Calculated properties

CaLa2Pd3 intermetallic in P4/mmm by r2SCAN => density of states within about 0.4 eV of the Fermi energy 0.591 states/eV per atom
SmPdP (samarium palladium phosphide) in P63/mmc by PBEsol => V/N 19.5 Å3/atom
TaRh2Zn in I4/mmm, (100) surface, 8.1 Å film by HSE06 (remark: doubtful: it includes the strain energy of another functional's geometry) => γ_surf 2.54 J m-2
Pd2In3 intermetallic in P-3m1, Pb dopant on an In site (6-fold site), x_Pb = 11.1% by MS-PBEl => density of states within about 0.4 eV of the Fermi energy 0.287 states/eV per atom
Cu2HfSe3 (copper hafnium selenide) in C2/m, (110) face, 11.2 Å slab by HSE06 => mean nearest-neighbor separation 2.413 angstrom, geometric slab thickness excluding atomic radii 11.90 angstrom, shortest interatomic distance d_min 2.337 angstrom
ScTiRu6B in F-43m by HSE12s => density of states within about 0.4 eV of the Fermi energy 0.805 states/eV per atom
NbC (niobium carbide) in P63/mmc, Ta dopant on a Nb site (site 1 of 2), substitution level 1/24 by r2SCAN+SOC => substitution energy E_sub 0.02 eV
GaAl5N4P2 in P3m1 by r2SCAN0 => computed largest spacing between adjacent energy levels near the Fermi level 0.840 eV, computed energy of the lowest unoccupied state relative to the highest occupied state 0.840 eV
ScSe2 (scandium selenide) in P-1, atomically thin sheet, 1L by r2SCAN+D3(BJ) => conduction band minimum below the vacuum level 4.42 eV
Mg2Y3 intermetallic in P4/mmm, neutral Mg vacancy defect (site 1 of 2), 40 atoms/cell by HSE06 => density of states within about 0.4 eV of the Fermi energy 0.997 states/eV per atom
Cu4GaTe5 in Cm by HSE06 => density of states within about 0.4 eV of the Fermi energy 0.440 states/eV per atom
Cd2Zn2S3Se in Fmm2 by HSEsol => computed largest spacing between adjacent energy levels near the Fermi level 2.140 eV, computed energy of the lowest unoccupied state relative to the highest occupied state 2.140 eV
Ga2Al5Sb7 (gallium aluminum antimonide) in R3m by PBEsol => formation energy per atom -0.12 eV per atom
Tl2SeI4(101) surface in I4/mmm, 17.6 Å slab by PBEsol => E_vac − E_VBM 5.18 eV
alpha-TeO2(100) surface in P41212, 9.7 Å slab by mBEEF => conduction band minimum below the vacuum level 2.97 eV
FeAuSb4 in P21/c, (010) surface, 9.6 Å film by PBEsol+DMFT => largest screened d-shell local moment in the paramagnetic phase 0.479 μ_B, largest instantaneous d-electron local moment 1.799 μ_B, quasiparticle mass enhancement 1.357
V5S8 (vanadium sulfide) in C2/m, Ga dopant on a S site (site 2 of 3), substitution level 1/16 by PBEsol (remark: doubtful: it relaxed to a cell whose proportions differ from the given one's by over 8%) => density of states within about 0.4 eV of the Fermi energy 0.629 states/eV per atom, spin polarization around the Fermi energy 12.78 %, net magnetic moment of the simulation cell (spin only) 2.436 μ_B, maximum atom-resolved spin moment 1.289 μ_B
MnS2O6F2 in P-3, atomically thin sheet, number of layers: 3 by r2SCAN+rVV10 (remark: doubtful) => average electron effective mass 8.01 mₑ
pyrite-type SiN2(001) surface, 11.1 Å slab by r2SCAN => optical absorption of the free-standing film at λ = 589 nm 0.000 %, optical absorption of the free-standing film at λ = 193 nm 9.013 %
MoN (molybdenum nitride) in P3m1, Ru dopant on a Mo site, substitution level 1/18 by MACE-MPA-0 (machine-learned potential) => substitution energy E_sub 1.76 eV
SrSnO3 (strontium tin oxide) in R-3c, Pb dopant on a Sn site, substitution level 1/8 by HSE06 (remark: doubtful: it includes the strain energy of another functional's geometry) => substitution energy E_sub 3.03 eV
Ca2Mg10Al3Ga in C2 by LDA (remark: doubtful: it includes the strain energy of another functional's geometry) => formation energy per atom -0.08 eV per atom
Hf6PtIn2 intermetallic in P-62m, neutral Pt-on-In antisite defect, relative to the pure elements, supercell of 27 atoms by PBEsol => defect formation enthalpy ΔH_f -1.04 eV
Sc2Ag3 in I4/mmm, (110) surface, 7.4 Å film by PET-OMat-S (machine-learned potential) => γ_surf 0.99 J m-2
AuGa intermetallic in P63/mmc, (11-20) face, 9.6 Å slab by SCAN+rVV10 (remark: doubtful: it includes the strain energy of another functional's geometry) => γ_surf 1.07 J m-2
Co3NiP4 in Pm by HSE06 => density of states within about 0.4 eV of the Fermi energy 0.341 states/eV per atom
Ga5Al2P5As2 in Cm, neutral P vacancy defect (site 4 of 5), 28 atoms/cell by HSE06 => computed largest spacing between adjacent energy levels near the Fermi level 0.878 eV, computed energy of the lowest unoccupied state relative to the highest occupied state 0.000 eV
Hf4IrRh3As4 in P-43m by r2SCAN => crystal density 11.36 g cm⁻³, mean nearest-neighbor separation 2.617 angstrom, a 6.050 angstrom, average bond length from Rh to its 8 closest atoms 2.617 angstrom, average bond length from Ir to its 8 closest atoms 2.629 angstrom
CoAg in R-3m, Mn substituting for Co, 1 in 16 by r2SCAN => density of states within about 0.4 eV of the Fermi energy 0.574 states/eV per atom, spin polarization around the Fermi energy -54.50 %, net magnetic moment of the simulation cell (spin only) 31.42 μ_B, maximum atom-resolved spin moment 3.931 μ_B
CaPtPdGa2 intermetallic in P4/nmm, (100) face, 6.1 Å slab by r2SCAN+SOC (remark: doubtful) => density of states within about 0.2 eV of the Fermi energy 0.385 states/eV per atom
CsLaSTe(11-20) surface in R3m, 8.9 Å slab by HSE06 => mean nearest-neighbor separation 3.027 angstrom, geometric slab thickness excluding atomic radii 7.598 angstrom, shortest interatomic distance d_min 2.722 angstrom
V3W6Cr2 intermetallic, (110) thin film, thickness: approx. 8 Å, indexing: ordered cell, substitution: Fe for outermost Cr by r2SCAN => computed VBM–CBM gap 0.00 eV